First-principles data

Ru2Al3 (I4/mmm, No. 139), interstitial Br, bromine in its most stable position, adjacent to 2 Al and 4 Ru, with off-site displacement of host Al | r²SCAN | shortest Br-Al interatomic distance: 2.26 angstrom | shortest Br-Ru interatomic distance: 2.34 angstrom | off-centre distance of bromine from the closest ideal aluminum site (vacated): 1.54 angstrom